| Crystal | Symmetry | expt. | Functional | Formation energy per atom [eV/atom] |
|---|---|---|---|---|
| trigonal PdTi4Te8 | No. 156 | - | r²SCAN | -0.7 |
| Ga3Al8IrO18 | P21/m | - | HSE | -2.6 |
| Pb4CdSe5 | R-3m | - | r2SCAN+rVV10 | -0.7 |
| Rb2La2Ta2O9 | P4/mmm | - | r²SCAN | -3.1 |
| monoclinic In8Al4SbAs11 | No. 8 | - | r2SCAN+rVV10 | -0.4 |
| monoclinic Na5TaWSe8 | No. 5 | - | r2SCAN+rVV10 | -1.0 |
| LiBe2AlTe4 | Pc | - | r²SCAN | -0.6 |
| orthorhombic TaWMoAl | No. 47 | - | r²SCAN | -0.2 |
| monoclinic Ba7SrMn4O12 | No. 6 | - | r2SCAN+U | -2.6 |
| La2Ti3O9 | Imma | - | r²SCAN | -3.6 |
| monoclinic CdMnSiO5 | No. 15 | - | r²SCAN | -2.2 |
| AgTe | P-3m1 | - | r2SCAN+D4 | 0.1 |
| monoclinic ZnAl3GeN5 | No. 8 | - | r²SCAN | -1.1 |
| triclinic ZnSeCl | No. 2 | - | r2SCAN+rVV10 | -0.9 |
| Sc3Hf11C13 | R3m | - | r²SCAN | -1.0 |
| rhombohedral TlHg3TiTa3O14 | No. 166 | - | r2SCAN+rVV10 | -2.2 |
| monoclinic ordered SiSe0.25S1.75 | No. 5 | - | r²SCAN | -0.7 |
| rhombohedral HfTa2N2 | No. 166 | - | r²SCAN | -1.3 |
| WTc2Si | Cm | - | r²SCAN | 0.0 |
| NbGe2 | P6222 | formation enthalpy = -20.8 kcal/mol, or -0.301 eV/atom (298 K) | r2SCAN+rVV10 | -0.4 |
| monoclinic Zn3TeO4F4 | No. 13 | - | r2SCAN+rVV10 | -2.0 |
| orthorhombic Be3(PO4)2 | No. 43 | - | HSE | -2.6 |
| orthorhombic Ca5LuGe3 | No. 44 | - | GGA-PBEsol | -0.6 |
| monoclinic Li2PbO3 | No. 12 | - | r²SCAN | -1.6 |
| triclinic CsGaH3 | No. 2 | - | r²SCAN | -0.3 |
| tetragonal Pd5S | No. 87 | - | r²SCAN | -0.1 |
| hexagonal Mg38TeSe31S6 | No. 174 | - | r²SCAN | -1.5 |
| Hf2Rh5Ga | Pbam | - | r²SCAN | -0.9 |
| cubic Na3Ba2Th3F18 | No. 229 | - | r2SCAN+rVV10 | -4.1 |
| hexagonal SrIr2 | No. 194 | - | r²SCAN | -0.3 |
| Ca10O(PO4)6 | P-6 | - | r²SCAN | -3.1 |
| orthorhombic Cs2SmYS4 | No. 51 | - | r²SCAN | -2.1 |